SrInF5 [C2/c]
functional: r²SCAN+rVV10
bulk modulus B0: 99 GPa

MgBeSn2P4 [No. 82]
functional: r2SCAN
bulk modulus B0: 70 GPa